Within DFT (r2SCAN), the (110) surface of Ti2Ni2Ga [P42/mnm] (no spin) is found to have a surface energy γ of 2.2 J m-2.
Within DFT (r2SCAN), the (013) surface of Sr3Zn4Ge4 [Immm] is found to have a surface energy γ of 0.8 J m-2.
Within r2SCAN+rVV10, the (11-23) Ti<sub>8</sub>O<sub>13</sub> surface [R-3, #148] is found to have a surface energy γ of 1.0 J m-2.
the (1 0 -2) RbAgHfTe<sub>3</sub> surface [P2<sub>1</sub>/m, #11] was studied in r2SCAN+rVV10, where its surface energy γ equals 0.4 J m-2.
Within DFT (r2SCAN), the (2 1 1) A15 V<sub>3</sub>Ge surface is found to have a surface energy γ of 2.4 J m-2.
Within DFT (r2SCAN), the (2 0 -1) Mg<sub>2</sub>In<sub>2</sub>Te<sub>5</sub> surface [C2, #5] is found to have a surface energy γ of 0.4 J m-2.
the (0 1 0) SrPrInO<sub>4</sub> surface [P2<sub>1</sub>2<sub>1</sub>2<sub>1</sub>, #19] was studied in DFT (r2SCAN), where its surface energy γ equals 1.1 J m-2.
Within DFT (r2SCAN), the (3 1 1) PrPt<sub>4</sub>In surface [F-43m, #216] is found to have a surface energy γ of 1.4 J m-2.